Simulation summary

- Ta3SbO8F4 in Fmmm: SevenNet-0 (machine-learned potential) (remark: doubtful: the cell and its end members may not have kept one structure) energy relative to the composition-weighted average of TaO2F and SbO2F in their P42/mmc forms -25.82 meV per atom